Within transition-state theory on rev-vdW-DF2//r2SCAN+rVV10 (no better than guessing on published processes), the initial uptake of MoO2Cl2 after the inhibitor (dimethylamino)trimethylsilane (100 Pa; a full layer wherever it stays) on clean tungsten (110) versus OH-terminated amorphous HfO2 (6.7 OH/nm²) (precursor supplied at 10 Pa) (remark: this method missed its lab check on sticking probabilities; first steps on ideal surfaces, not a film's selectivity; one patch of a glass that a learned potential made; this approach missed its lab check on selectivity; uptake on W(110) may be too high) is found to have a log10 of the relative uptake rate on W(110) versus HfO2 at 250 °C of 5.0.